Computed values

1. TaHf₅ (space group P6̄2m), lattice parameters set to ScHf₅ values: DFT-r2SCAN density of states within about 0.2 eV of the Fermi level 1.016 states/eV per atom
2. TiTaNb₂N₄ (space group P3m1), biaxial ε_∥ = +3%, (0001) plane: DFT (LDA) density of states within about 0.2 eV of the Fermi level 0.333 states/eV per atom
3. TaNbN2 (space group P-6m2), +3.6% biaxial strain in the (10-10) plane, other dimensions held: DFT-PBEsol density of states within about 0.2 eV of the Fermi level 0.200 states/eV per atom, mean Fermi velocity 3.912 10⁵ m/s, energy relative to the unstrained cell 63.16 meV/atom, mean in-plane stress, positive in tension 25.45 GPa
4. Sr₂NbTiO₆ (space group P4/mmm): WC density of states within about 0.2 eV of the Fermi level 0.200 states/eV per atom
5. CuPbO₂, 2D sheet: DFT-PBEsol density of states within about 0.2 eV of the Fermi level 0.225 states/eV per atom
6. L12 Fe₃Ni: r2SCAN+rVV10 density of states within about 0.2 eV of the Fermi level 0.925 states/eV per atom, spin polarisation near the Fermi level -76.30 %, largest spin moment on one atom 2.669 μB
7. TaNbCN (space group Cm), uniaxial strain ε = +1.2% along [100]: DFT-PBE density of states within about 0.2 eV of the Fermi level 0.532 states/eV per atom, mean Fermi velocity 3.311 10⁵ m/s, energy relative to the unstrained cell 2.060 meV/atom, uniaxial stress, positive in tension 4.965 GPa
8. VNbO₄ (space group Cmmm): DFT-r2SCAN density of states within about 0.2 eV of the Fermi level 0.357 states/eV per atom, spin polarisation near the Fermi level 95.92 %, largest spin moment on one atom 1.776 μB